Computed values

formula	symmetry	method	remark	result
SiGe (12.5% Ge)/Si0.71875Ge0.15625Sn0.125, coherently strained to (110)-oriented Si0.21875Ge0.78125	-	HSE06+SOC	-	electron barrier from the first layer into the second layer 0.0902 eV; hole barrier from the first layer into the second layer -0.168 eV; computed bandgap of the first layer 0.893 eV; computed bandgap of the second layer 0.815 eV
orthorhombic CaZrO3(001)/cubic BaZrO3(110) heterointerface	-	r2SCAN+rVV10 with HSE06 band edges	-	hole barrier from the film into the substrate -0.146 eV; electron barrier from the substrate into the film 0.808 eV
F-43m ZnTe(100) on I4/mmm OsAl2(001)	-	r2SCAN+rVV10 with HSE06 band edges	-	hole barrier from the film into the substrate -0.374 eV; electron barrier from the substrate into the film 0.626 eV
P6/mmm TiB2(10-12) on Cmcm CaPtO3(011)	-	r2SCAN+rVV10	-	shortest distance across the interface 1.43 angstrom; interfacial dipole energy -2.32 eV
Ag3Ir deposited on a-SiO2	-	r2SCAN	a learned potential made the glass	Φm,eff 3.98 eV; Φm,vac (separated metal slab) 4.17 eV; unrelaxed Wad 0.185 J/m²
Hf9W4B	P63/mmc	PBEsol	-	crystallographic density Dx 14.84 g/cm³; energy relative to competing phases 25 meV per atom; electronic DOS g(EF) 0.68 per eV per atom
Bi(0001)/BaO-terminated cubic perovskite-structured BaZrO3(001)	-	r2SCAN+rVV10	-	equilibrium interfacial distance d0 2.87 angstrom
hexagonal Pt2Ge(10-11)/fcc Cu(111), lattice match 2	-	r2SCAN+rVV10	-	ideal work of separation 3.01 J/m²; shortest distance across the interface 2.47 angstrom; work function of the film minus that of the substrate 0.240 eV
Ca(OH)2/PtTeSe heterobilayer	-	r2SCAN+rVV10 with HSE06 band edges	-	electron barrier from the bottom layer into the top layer 3.40 eV
AuCu3-type TmIn3(110)/α-W(110)	-	r2SCAN+rVV10	-	ideal work of separation 3.02 J/m²; shortest distance across the interface 2.77 angstrom; work function of the film minus that of the substrate -0.918 eV
PtSe2/HgI2 heterobilayer	-	r2SCAN+rVV10 with HSE06 band edges	-	electron barrier from the bottom layer into the top layer -0.223 eV
Fm-3m LaP(100) on P4/nmm LaCuOS(001)	-	r2SCAN+rVV10 with HSE06 band edges	-	hole barrier from the film into the substrate 0.366 eV; electron barrier from the substrate into the film -2.42 eV
Immm RbO(011) on F-43m ZnSe(110)	-	r2SCAN+rVV10 with HSE06 band edges	-	hole barrier from the film into the substrate 1.73 eV; electron barrier from the substrate into the film 2.89 eV
tetragonal Ba2ZnN2(001)/cubic GaAs(110) heterointerface, lattice match 2	-	r2SCAN+rVV10 with HSE06 band edges	-	hole barrier from the film into the substrate 0.701 eV; electron barrier from the substrate into the film 0.579 eV
orthorhombic CaZrO3(001)/hexagonal SrP(10-10) heterointerface	-	r2SCAN+rVV10 with HSE06 band edges	-	hole barrier from the film into the substrate -4.02 eV; electron barrier from the substrate into the film 0.477 eV
hexagonal C(0001)/antiperovskite Na3OCl(100) contact	-	r2SCAN+rVV10 with HSE06 band edges	this method failed a lab check: a barrier's change between two metals on one substrate	electron barrier height 2.59 eV; hole barrier height 1.07 eV